Simulation summary

| Crystal | Space group | Theory | Result |
|---|---|---|---|
| Cr(110) on Hf-ended SrHfO3(101) (orthorhombic perovskite structure) | - | r2SCAN+rVV10 with HSE06 band edges | n-type Schottky barrier 2.25 eV |
| Ba3Sn2O7 | I4/mmm | evGW0 | calculated band gap 4.20 eV |
| 2D heterostructure calcium iodide/WSi2N4 | - | r2SCAN+rVV10 with HSE06 band edges | ΔEc (top layer relative to the bottom layer) 0.512 eV |
| Ca3GeO (121)/silver hexafluoroantimonate (110) interface | - | r2SCAN+rVV10 | ideal work of separation 4.08 J m-2; shortest film–substrate distance 2.16 Å; interfacial dipole -3.73 eV |
| Fm-3m Ag(110) on R3c BiFeO3(11-20) | - | r2SCAN+rVV10 | shortest film–substrate distance 2.27 Å |
| 2D heterostructure PtSeS/MoxW1−xTe2 (x = 0.25) | - | HSE06 with r2SCAN's spin-orbit shift | calculated bandgap of the bottom layer 1.22 eV; calculated bandgap of the top layer 2.11 eV |
| aluminum diboride (0001)/lead (111) interface | - | r2SCAN+rVV10 | ideal work of separation 1.59 J m-2; shortest film–substrate distance 2.57 Å; work function difference (film minus the substrate) 2.40 eV |
| 2D heterostructure WSi2N4/lead iodide | - | r2SCAN+rVV10 with HSE06 band edges | ΔEc (top layer relative to the bottom layer) 1.30 eV |
| F-43m InAs(110) on P-4m2 Si3Ge(112) [diamond structure (110)] | - | r2SCAN+rVV10 | ideal work of separation 1.54 J m-2; shortest film–substrate distance 2.36 Å; interfacial dipole -0.551 eV |
| Ba2ZnN2 (001)/Cu2ZnSiTe4 (001) interface | - | r2SCAN+rVV10 with HSE06 band edges | ΔEv (film relative to the substrate) 0.533 eV; ΔEc (film relative to the substrate) 0.838 eV |
| scandium monosulfide (100)/bismuth (01-12) interface | - | r2SCAN+rVV10 | ideal work of separation 0.686 J m-2; shortest film–substrate distance 3.09 Å; work function difference (film minus the substrate) -1.32 eV |
| F-43m GaN(110) on P63/mmc MoTe2(0001) | - | r2SCAN+rVV10 | ideal work of separation 0.495 J m-2; shortest film–substrate distance 3.03 Å; interfacial dipole 0.658 eV |